- Ga$_4$GeSe$_7$ (Pc): r²SCAN+rVV10 electron density of states mass 0.34 m_e, effective density of conduction states at 300 K 4.9e+18 per cm³, distance to the next conduction band 0.13 eV, hole mass 2.3 m_e, hole density of states mass 3.8 m_e, effective density of valence states at 300 K 1.8e+20 per cm³
- CuMoO$_4$ (Cmcm): r2SCAN meta-GGA electron density of states mass 19 m_e, effective density of conduction states at 300 K 2.1e+21 per cm³, distance to the next conduction band of its spin 0.05 eV, hole density of states mass 17 m_e, effective density of valence states at 300 K 1.8e+21 per cm³, distance to the next valence band of its spin 0.22 eV
- C$_2$H$_{10}$As$_2$N$_2$O$_4$ (C2/c): r²SCAN+rVV10 electron density of states mass 2.1 m_e, effective density of conduction states at 300 K 7.4e+19 per cm³, distance to the next conduction band 0.40 eV, hole mass 2.3 m_e, hole density of states mass 2.7 m_e, effective density of valence states at 300 K 1.1e+20 per cm³
- Ga2S3 (P21/c): r2SCAN meta-GGA electron density of states mass 1.0 m_e, effective density of conduction states at 300 K 2.7e+19 per cm³, distance to the next conduction band 0.05 eV, hole mass 1.4 m_e, hole density of states mass 1.5 m_e, effective density of valence states at 300 K 4.5e+19 per cm³
- Sr2BeZrS5 (Cmc21): r2SCAN meta-GGA electron density of states mass 0.93 m_e, effective density of conduction states at 300 K 2.2e+19 per cm³, distance to the next conduction band 0.20 eV, hole mass 1.5 m_e, hole density of states mass 2.0 m_e, effective density of valence states at 300 K 7.3e+19 per cm³
- FrMnSe$_2$ (C2/c): r²SCAN+rVV10 electron density of states mass 3.3 m_e, effective density of conduction states at 300 K 1.5e+20 per cm³, distance to the next conduction band of its spin 0.00 eV, hole mass 1.9 m_e, hole density of states mass 3.3 m_e, effective density of valence states at 300 K 1.5e+20 per cm³
- LiNiCoF6 (P42nm): r²SCAN+U electron density of states mass 22 m_e, effective density of conduction states at 300 K 2.6e+21 per cm³, distance to the next conduction band of its spin 0.17 eV, hole mass 9.8 m_e, hole density of states mass 8.2 m_e, effective density of valence states at 300 K 5.9e+20 per cm³
- Ag(XeF2)2(PF6) (I4/mcm): r²SCAN+rVV10 electron density of states mass 2.0 m_e, effective density of conduction states at 300 K 7.2e+19 per cm³, distance to the next conduction band 0.25 eV, hole mass 0.78 m_e, hole density of states mass 3.7 m_e, effective density of valence states at 300 K 1.8e+20 per cm³
- Sr$_2$ScO$_3$Br (P4/nmm): r²SCAN+rVV10 electron density of states mass 0.63 m_e, effective density of conduction states at 300 K 1.3e+19 per cm³, distance to the next conduction band 0.10 eV, hole mass 1.8 m_e, hole density of states mass 3.7 m_e, effective density of valence states at 300 K 1.8e+20 per cm³
- CrVO$_3$ (P1): r²SCAN+U electron density of states mass 14 m_e, effective density of conduction states at 300 K 1.3e+21 per cm³, distance to the next conduction band of its spin 0.13 eV, hole mass 26 m_e, hole density of states mass 15 m_e, effective density of valence states at 300 K 1.5e+21 per cm³
- AgCmSe2 (P-421m): r²SCAN+rVV10 electron density of states mass 0.31 m_e, effective density of conduction states at 300 K 4.3e+18 per cm³, distance to the next conduction band of its spin 0.38 eV, hole mass 0.67 m_e, hole density of states mass 0.65 m_e, effective density of valence states at 300 K 1.3e+19 per cm³
- UOICl (R3m): r²SCAN+rVV10 electron density of states mass 5.2 m_e, effective density of conduction states at 300 K 3e+20 per cm³, distance to the next conduction band of its spin 0.07 eV, distance to the conduction bottom of the other spin 0.86 eV, hole mass 7.4 m_e, hole density of states mass 3.3 m_e
- Be$_4$H$_7$Cl (Pmn2$_1$): r2SCAN meta-GGA electron density of states mass 1.1 m_e, effective density of conduction states at 300 K 2.9e+19 per cm³, distance to the next conduction band 0.00 eV, hole mass 4.2 m_e, hole density of states mass 9.8 m_e, effective density of valence states at 300 K 7.7e+20 per cm³
- Rb$_4$SrU$_3$O$_{12}$ (Im$\bar{3}$m): r2SCAN meta-GGA electron density of states mass 21 m_e, effective density of conduction states at 300 K 2.5e+21 per cm³, distance to the next conduction band 0.00 eV, hole mass 2.5 m_e, hole density of states mass 6.2 m_e, effective density of valence states at 300 K 3.9e+20 per cm³
- LiCoN (Pnma): r2SCAN meta-GGA electron density of states mass 2.0 m_e, effective density of conduction states at 300 K 6.9e+19 per cm³, distance to the next conduction band of its spin 0.13 eV, hole mass 2.0 m_e, hole density of states mass 5.1 m_e, effective density of valence states at 300 K 2.9e+20 per cm³
- SrSn$_4$Te$_6$ (P1): r²SCAN+rVV10 electron density of states mass 1.6 m_e, effective density of conduction states at 300 K 5e+19 per cm³, distance to the next conduction band 0.73 eV, hole mass 0.53 m_e, hole density of states mass 0.76 m_e, effective density of valence states at 300 K 1.7e+19 per cm³